{"compound": "Se1 Te1 Zr1", "space_group": "Cm, monoclinic", "system": "Cl_Te center (site 1 of 4), 1 of 12 replaced", "method": "r2SCAN+D3(BJ)", "substitution energy [eV]": -1.4}
{"compound": "Pd5 Si1 Y1", "space_group": "P4/mmm, tetragonal", "system": "Ni_Pd center (12-fold site), 1 of 20 replaced", "method": "PET-OMat-S (machine-learned potential)", "substitution energy [eV]": 1.0}